Simulation summary

r²SCAN+rVV10 predicts that a (100)-oriented Pb4Se5Sn surface [C2/m, #12] (12.4 Å thick layer) has an electron affinity of 3.8 eV.
r²SCAN+D3(BJ)-ATM predicts that a two-dimensional structure of In2Sb4Se4Te5 [Cm, #8] (thickness of 2 layers) has an electron affinity of 4.8 eV.
r²SCAN predicts that a (110)-oriented Sc3Te4 surface [C2/m, #12] (11.6 Å thick layer) has a mean distance to the nearest neighbour of 2.832 Å, a distance between the film's outermost nuclei of 10.95 Å and a shortest distance between two atoms of 2.768 Å.
r²SCAN+D3(BJ)-ATM predicts that a (010)-oriented AgNbRb2S4 surface [Fddd, #70] (16.9 Å thick layer) has an electron affinity of 3.2 eV.
N12 gives a neutral vacancy on the Cl sublattice (site 1 of 2) in Cl5Cs2Ni [I4mm, #107] (relative to the pure elements, supercell of 32 atoms) (remark: doubtful: it includes the strain energy of another functional's geometry) a formation energy of 0.3 eV.
PBEsol predicts that a (11-20)-oriented AuBi2Te surface [R-3m, #166] (4.2 Å thick layer) has a surface energy of 0.4 J/m².
PBEsol gives CaMgS2O8 [P-3m1] an electron effective mass of 0.65 electron masses.
LDA predicts that the (001) surface of Au2GeBi2 [P-1] (9.0 Å film) has a density of states within about 0.2 eV of the Fermi level of 0.442 states/eV per atom.
PBEsol predicts that a (100)-oriented GaGe2Na5 surface [P2_1/m, #11] (11.1 Å thick layer) has a work function of 2.5 eV.
HSE06 predicts that a (110)-oriented film of AuSn (about 15 Å thick, with bismuth in place of the outermost tin) has a density of states within about 0.2 eV of the Fermi level of 0.363 states/eV per atom.
PET-OMat-S (machine-learned potential) predicts that a neutral vacancy on the Al sublattice (site 2 of 3) in Al4Ba2Ga3Mg [P-4m2, #115] (relative to the pure elements, supercell of 30 atoms) has a formation energy of 0.8 eV.
SOGGA predicts that RhSc3 [Pnma, #62] has a density of states within about 0.4 eV of the Fermi level of 1.048 states/eV per atom.